We ran PET-OMat-S (machine-learned potential) on orthorhombic Nb<sub>3</sub>W<sub>2</sub>Mo<sub>3</sub> in Immm, No. 71 ((001)-plane biaxial strain: -1%) and found that its atomic volume is 16.6 Å³ per atom.